{"compound": "bare Ru(0001)", "system": "ordered monolayer of the sulfonic acid C18H38O3S (R-SO3H → RSO3* + ½ H2, R = octadecyl), 4.54 molecules per nm², 2 per cell", "method": "r2SCAN+rVV10 on rev-vdW-DF2 geometries", "remark": "not checked against measurements", "ΔE_rxn per molecule (vs uncoated surface + gas, negative if favourable) [eV]": -3.66, "bare-substrate work function [eV]": 5.16}
{"compound": "bare (101) surface of anatase TiO2", "system": "ordered monolayer of the carboxylic acid C12H24O2 (R-COOH → RCOO* + H*, R = undecyl, H* on a surface anion), coverage 5.17 molecules nm⁻², 2 per surface cell", "method": "r2SCAN+rVV10 on rev-vdW-DF2 geometries", "remark": "not checked against measurements", "ΔE_rxn per molecule (vs uncoated surface + gas, negative if favourable) [eV]": -2.23}
{"compound": "H-terminated Si(100)-(2×1) (one H per dimer atom)", "system": "ordered monolayer of the alkene C13H26 (Si-H* + R-CH=CH2 → Si-CH2CH2R*, R = undecyl), coverage 3.38 molecules nm⁻², 2 per surface cell", "method": "BEEF-vdW on rev-vdW-DF2 geometries", "remark": "not checked against measurements", "ΔE_rxn per molecule (vs uncoated surface + gas, negative if favourable) [eV]": -1.72}
{"compound": "Al2O3(0001) (α phase, clean surface)", "system": "ordered monolayer of the sulfonic acid C18H38O3S (R-SO3H → RSO3* + H*, R = octadecyl, H* on a surface anion), coverage 2.56 molecules nm⁻², 1 per surface cell", "method": "rev-vdW-DF2", "remark": "not checked against measurements", "ΔE_rxn per molecule (vs uncoated surface + gas, negative if favourable) [eV]": -4.24, "reaction energy per unit area relative to the uncoated surface and gas-phase molecules (negative = favorable) [eV/nm²]": -10.8}
{"compound": "bare monoclinic HfO2(001)", "system": "ordered monolayer of the carboxylic acid C19H38O2 (R-COOH → RCOO* + H*, R = octadecyl, H* on a surface anion), 2.53 molecules per nm², 2 per cell", "method": "r2SCAN+rVV10 on rev-vdW-DF2 geometries", "remark": "not checked against measurements; includes a rearrangement of the surface", "ΔE_rxn per molecule (vs uncoated surface + gas, negative if favourable) [eV]": -4.22}
{"compound": "pristine (100) facet of Cu", "system": "ordered monolayer of the carboxylic acid C13H26O2 (R-COOH → RCOO* + ½ H2, R = dodecyl), coverage 4.51 molecules nm⁻², 2 per surface cell", "method": "optB88-vdW on rev-vdW-DF2 geometries", "remark": "not checked against measurements", "ΔE_rxn per molecule (vs uncoated surface + gas, negative if favourable) [eV]": -2.38}
{"compound": "pristine (110) facet of Mo", "system": "ordered monolayer of the amine C10H6F17N (R-NH2 → RNH2*, R = 1H,1H,2H,2H-perfluorodecyl), coverage 2.38 molecules nm⁻², 1 per surface cell", "method": "r2SCAN+rVV10 on rev-vdW-DF2 geometries", "remark": "not checked against measurements", "ΔE_rxn per molecule (vs uncoated surface + gas, negative if favourable) [eV]": -2.15, "bare-substrate work function [eV]": 4.76}
{"compound": "clean monoclinic ZrO2(-111)", "system": "ordered monolayer of the thiol C10H5F17S (R-SH → RS* + H*, R = 1H,1H,2H,2H-perfluorodecyl, H* on a surface anion), coverage 2.25 molecules nm⁻², 1 per surface cell", "method": "r2SCAN+rVV10 on rev-vdW-DF2 geometries", "remark": "not checked against measurements", "ΔE_rxn per molecule (vs uncoated surface + gas, negative if favourable) [eV]": -2.35}